{"compound": "Ba12Pd5Au", "space_group": "C2/m", "method": "r²SCAN+rVV10", "average atomic basin volume of barium from Bader analysis [Å3]": 46.5, "average atomic basin volume of palladium from Bader analysis [Å3]": 42.9, "average atomic basin volume of gold from Bader analysis [Å3]": 47.3}
{"compound": "Ca2Ag2Al", "space_group": "Immm", "method": "r2SCAN", "average atomic basin volume of calcium from Bader analysis [Å3]": 15.5, "average atomic basin volume of silver from Bader analysis [Å3]": 31.2, "average atomic basin volume of aluminum from Bader analysis [Å3]": 26.4}
{"compound": "Sc2CoSi3", "space_group": "Cm, No. 8", "method": "r2SCAN", "average atomic basin volume of scandium from Bader analysis [Å3]": 10.8, "average atomic basin volume of cobalt from Bader analysis [Å3]": 15.8, "average atomic basin volume of silicon from Bader analysis [Å3]": 18.1}
{"compound": "LaCrN3", "space_group": "C2/c, No. 15", "method": "r2SCAN", "average atomic basin volume of lanthanum from Bader analysis [Å3]": 19.0, "average atomic basin volume of chromium from Bader analysis [Å3]": 8.0, "average atomic basin volume of nitrogen from Bader analysis [Å3]": 15.7}
{"compound": "Rh2SbTe2", "space_group": "P6_3/mmc, No. 194", "method": "r²SCAN+rVV10", "average atomic basin volume of rhodium from Bader analysis [Å3]": 17.8, "average atomic basin volume of antimony from Bader analysis [Å3]": 19.8, "average atomic basin volume of tellurium from Bader analysis [Å3]": 27.5}
{"compound": "SrAu3Bi3", "space_group": "P63/m", "method": "r²SCAN+rVV10", "average atomic basin volume of strontium from Bader analysis [Å3]": 18.9, "average atomic basin volume of gold from Bader analysis [Å3]": 25.9, "average atomic basin volume of bismuth from Bader analysis [Å3]": 30.4}
{"compound": "Bi11Sb", "space_group": "Cm", "method": "r²SCAN+rVV10", "average atomic basin volume of bismuth from Bader analysis [Å3]": 35.2, "average atomic basin volume of antimony from Bader analysis [Å3]": 34.5}
{"compound": "NbOBr2", "space_group": "C2", "method": "r²SCAN+rVV10", "average atomic basin volume of niobium from Bader analysis [Å3]": 12.1, "average atomic basin volume of oxygen from Bader analysis [Å3]": 14.5, "average atomic basin volume of bromine from Bader analysis [Å3]": 32.4}
{"compound": "BaSnP2", "space_group": "I-42d, No. 122", "method": "r²SCAN+rVV10", "average atomic basin volume of barium from Bader analysis [Å3]": 28.5, "average atomic basin volume of tin from Bader analysis [Å3]": 21.9, "average atomic basin volume of phosphorus from Bader analysis [Å3]": 32.3}
{"compound": "Pd5InBi2", "space_group": "I4/mmm, No. 139", "method": "r2SCAN", "average atomic basin volume of palladium from Bader analysis [Å3]": 17.8, "average atomic basin volume of indium from Bader analysis [Å3]": 16.2, "average atomic basin volume of bismuth from Bader analysis [Å3]": 21.9}
{"compound": "Ag3SiTe4", "space_group": "I-42m, No. 121", "method": "r²SCAN+rVV10", "average atomic basin volume of silver from Bader analysis [Å3]": 24.7, "average atomic basin volume of silicon from Bader analysis [Å3]": 16.9, "average atomic basin volume of tellurium from Bader analysis [Å3]": 37.2}
{"compound": "In2S3", "space_group": "P21/m", "method": "r2SCAN", "average atomic basin volume of indium from Bader analysis [Å3]": 17.5, "average atomic basin volume of sulfur from Bader analysis [Å3]": 30.7}
{"compound": "Nd4Bi3", "space_group": "I-43d", "method": "r²SCAN+rVV10", "average atomic basin volume of neodymium from Bader analysis [Å3]": 24.2, "average atomic basin volume of bismuth from Bader analysis [Å3]": 42.4}
{"compound": "TlBeCl3", "space_group": "C2/m", "method": "r²SCAN+rVV10", "average atomic basin volume of thallium from Bader analysis [Å3]": 30.1, "average atomic basin volume of beryllium from Bader analysis [Å3]": 1.8, "average atomic basin volume of chlorine from Bader analysis [Å3]": 29.4}
{"compound": "KTlSiF6", "space_group": "P312, No. 149", "method": "r2SCAN", "average atomic basin volume of potassium from Bader analysis [Å3]": 19.7, "average atomic basin volume of thallium from Bader analysis [Å3]": 33.8, "average atomic basin volume of silicon from Bader analysis [Å3]": 2.3, "average atomic basin volume of fluorine from Bader analysis [Å3]": 15.9}
{"compound": "CaS2O7", "space_group": "P-1, No. 2", "method": "r2SCAN", "average atomic basin volume of calcium from Bader analysis [Å3]": 12.3, "average atomic basin volume of sulfur from Bader analysis [Å3]": 3.8, "average atomic basin volume of oxygen from Bader analysis [Å3]": 17.8}
{"compound": "KNaHfTe3", "space_group": "C2/m, No. 12", "method": "r²SCAN+rVV10", "average atomic basin volume of potassium from Bader analysis [Å3]": 21.4, "average atomic basin volume of sodium from Bader analysis [Å3]": 10.5, "average atomic basin volume of hafnium from Bader analysis [Å3]": 15.3, "average atomic basin volume of tellurium from Bader analysis [Å3]": 48.0}
{"compound": "NiTe2Se2", "space_group": "C2/m", "method": "r²SCAN+rVV10", "average atomic basin volume of nickel from Bader analysis [Å3]": 12.1, "average atomic basin volume of tellurium from Bader analysis [Å3]": 28.8, "average atomic basin volume of selenium from Bader analysis [Å3]": 28.4}
{"compound": "YInS3", "space_group": "R-3, No. 148", "method": "r2SCAN", "average atomic basin volume of yttrium from Bader analysis [Å3]": 14.7, "average atomic basin volume of indium from Bader analysis [Å3]": 15.6, "average atomic basin volume of sulfur from Bader analysis [Å3]": 29.6}
{"compound": "ScZr3Ti2", "space_group": "P-62m, No. 189", "method": "r2SCAN", "average atomic basin volume of scandium from Bader analysis [Å3]": 13.9, "average atomic basin volume of zirconium from Bader analysis [Å3]": 25.2, "average atomic basin volume of titanium from Bader analysis [Å3]": 20.6}
{"compound": "Pd5GeSb", "space_group": "P4/mmm, No. 123", "method": "r2SCAN", "average atomic basin volume of palladium from Bader analysis [Å3]": 16.7, "average atomic basin volume of germanium from Bader analysis [Å3]": 12.7, "average atomic basin volume of antimony from Bader analysis [Å3]": 17.6}
{"compound": "AgAu(CN)4", "space_group": "P2/c", "method": "r2SCAN", "average atomic basin volume of silver from Bader analysis [Å3]": 21.6, "average atomic basin volume of gold from Bader analysis [Å3]": 20.7, "average atomic basin volume of carbon from Bader analysis [Å3]": 11.5, "average atomic basin volume of nitrogen from Bader analysis [Å3]": 21.3}
{"compound": "Zr3Mn2Fe", "space_group": "P4/mmm", "method": "r2SCAN", "average atomic basin volume of zirconium from Bader analysis [Å3]": 16.5, "average atomic basin volume of manganese from Bader analysis [Å3]": 20.3, "average atomic basin volume of iron from Bader analysis [Å3]": 18.8}
{"compound": "La3IrZn", "space_group": "Fmmm", "method": "r2SCAN", "average atomic basin volume of lanthanum from Bader analysis [Å3]": 25.4, "average atomic basin volume of iridium from Bader analysis [Å3]": 29.4, "average atomic basin volume of zinc from Bader analysis [Å3]": 28.3}